DFT results

InBiO4 [P2/c], +1.5% biaxial strain in the (001) plane by r2SCAN → longest center-to-vertex distance in the Bi coordination polyhedron 2.198 angstrom, out-of-plane strain normal to (001) -1.318 %
InAl₃BAs₅ [R3m, No. 160] by r2SCAN → formation enthalpy -0.30 eV per atom
Ag₃Tl₂BiO₆ [C2/m, No. 12] by MACE-MPA-0 (machine-learned potential) → volume per atom 17.5 Å³/atom
TlInCd₂F₄Cl₂ [I4mm, No. 107], at 1 GPa by r2SCAN → frequency of the lowest Γ-point optical mode (negative values denote imaginary frequencies) 42.96 cm⁻¹, average electronic part of the relative permittivity 3.501, n∞ (orientational average) 1.871